Computed values

| compound | symmetry | case | functional | result |
|---|---|---|---|---|
| tetragonal GdTaGe | #129 | - | DFT-r2SCAN | volume 21.4 Å³/atom |
| Bi8HgGe7Se20 | P3m1 | - | DFT-HSE06 | calculated band gap 0.86 eV |
| monoclinic TaSi31 | #8 | - | DFT-r2SCAN | formation energy 0.12 eV/atom |
| orthorhombic Fe2Co3Si | #65 | neutral vacancy on the cobalt sublattice | DFT-r2SCAN | change of the net moment by a vacancy -2 μB |